First-principles data

| Crystal | Symmetry | System | Functional | Remark | Surface energy per unit area [J m-2] |
|---|---|---|---|---|---|
| Zn3SO2 | Cmc21 | (110) surface, 10.4 Å film | PET-OMat-S (machine-learned potential) | - | 0.53 |
| Co₃Ta(0001) slab | R3̄m | film thickness 4.1 Å | EAM (force field) | - | 2.03 |
| HfSiC₂(112̄0) slab | P3m1 | film thickness 5.0 Å | PET-OMAD-S (machine-learned potential) | - | 1.70 |
| L12 In₃Sc(111) slab | Pm3̄m | film thickness 10.3 Å | LDA | doubtful: it includes the strain energy of another functional's geometry | 0.84 |
| TaSi₃C₄(112̄0) slab | P3m1 | film thickness 6.3 Å | r²SCAN | doubtful: it includes the strain energy of another functional's geometry | 2.32 |
| LaNbO4 | I41/a | (001) surface, 5.9 Å film | LDA | doubtful: it includes the strain energy of another functional's geometry | 0.87 |
| ZrHfS₄(010) slab | P2₁/m | film thickness 7.5 Å | PET-OMAD-S (machine-learned potential) | - | 0.87 |
| potassium lutetium tetrafluoride (KLuF₄) | R3̄m | (112̄0) surface, film thickness 7.7 Å | optB88-vdW | doubtful: it includes the strain energy of another functional's geometry | 0.52 |
| rock-salt lead selenide(001) slab | - | film thickness 18.6 Å | PBE | - | 0.16 |
| TiNb3C2N2 | P-6m2 | (11-20) surface, 7.6 Å film | PBE | - | 2.90 |
| Sn₂CuAu(101̄0) slab | P3̄m1 | film thickness 7.3 Å | PBEsol | - | 0.86 |
| MoWC(010) slab | Pna2₁ | film thickness 6.1 Å | r²SCAN | doubtful: it includes the strain energy of another functional's geometry | 3.16 |
| GaInPAs(010) slab | Cm | film thickness 4.1 Å | PET-MAD-S 1.6 (machine-learned potential) | - | 0.54 |
| Zn₂CdS₂Se(112̄0) slab | P3m1 | film thickness 5.9 Å | PET-OMat-S+D3(BJ) (machine-learned potential) | - | 0.52 |
| rock-salt hafnium nitride(001) slab | - | film thickness 9.1 Å | PBE+rVV10L | doubtful: it includes the strain energy of another functional's geometry | 1.90 |
| K2MgMnF6 | C2/m | (110) surface, 12.4 Å film | PBE | doubtful: the cells may differ in a second way, such as a distortion that only some of them made, so their differences needn't come from the stated change | 0.28 |
| hexagonal gallium nitride(101̄0) slab | - | film thickness 11.0 Å | SevenNet-l3i5 (machine-learned potential) | - | 1.53 |
| scheelite strontium tungstate(001) slab | I4₁/a | film thickness 5.9 Å | LDA | - | 0.63 |
| Ru2GeSi | P21 | (100) surface, 9.5 Å film | vdW-DF-cx | doubtful: it includes the strain energy of another functional's geometry | 2.20 |
| CuPt-ordered Ga₂PAs(112̄0) slab | - | film thickness 5.8 Å | r²SCAN | doubtful: it includes the strain energy of another functional's geometry | 0.84 |
| PdTeSe | P3m1 | (11-20) surface, 5.8 Å film | PBEsol | - | 0.73 |
| TaNiB2 | Pnma | (001) surface, 8.1 Å film | PBEsol | - | 3.34 |
| lithium arsenide (Li₃As) | Fm3̄m | (110) surface, film thickness 6.5 Å | PBE | - | 0.70 |
| Sc2Ta2GaAs | F222 | (110) surface, 9.1 Å film | MACE-MPA-0 (machine-learned potential) | - | 1.40 |